Q: What does r²SCAN+rVV10 give for the (10-11) facet of InNbO3 (R3m, no. 160)?
A: The surface energy σ is 0.6 J/m².